| crystal | space group | method | remark | result | experimental value |
|---|---|---|---|---|---|
| TiTeSe4 | Imma | r²SCAN + spin-orbit coupling | The undoped crystal's own electrons and holes change the coefficient by 10 μV/K or more up to 10¹⁸ per cm³ at 300 K, up to 10¹⁹ at 600 K and up to 10²⁰ at 900 K, and the second set's often at heavier doping and lower temperature too. Those values hang on the gap, and on giving electrons and holes the same relaxation time. r2SCAN usually makes a gap too narrow. HSE06 gives these bands a gap of 0.45 eV | intrinsic c-axis thermopower at room temperature 330 uV/K; intrinsic c-axis thermopower at 600 K 213 uV/K; intrinsic c-axis thermopower at 900 K 190 uV/K | - |
| Ca<sub>2</sub>(O<sub>2</sub>)F<sub>2</sub> | C2/m, monoclinic | DFT (r2SCAN) | - | average vibrational frequency of the calcium atoms 232 cm-1; average vibrational frequency of the oxygen atoms 392 cm-1; average vibrational frequency of the fluorine atoms 273 cm-1 | - |
| cubic lead scandium tantalate | Fm-3m, cubic | DFT (r2SCAN) | has imaginary modes | high-frequency relative permittivity 6.17; index of refraction (n) 2.48; optical anisotropy Δn 0.000; normal-incidence reflectivity from ε<sub>∞</sub> 0.181; electronic contribution to the polarizability 20.3 Å³ per formula unit; highest infrared-active longitudinal optical mode frequency 698 cm-1 | Pb2ScTaO6 (perovskite): refractive index = 2.489 (single crystal, at 590 nm, prism critical angle) |
| BiInS<sub>2</sub> | R-3m, rhombohedral | r²SCAN+rVV10 | - | per-axis rms displacement of Bi atoms from equilibrium at 0 K 0.038 angstrom; per-axis rms displacement of In atoms from equilibrium at 0 K 0.051 angstrom; per-axis rms displacement of S atoms from equilibrium at 0 K 0.059 angstrom | - |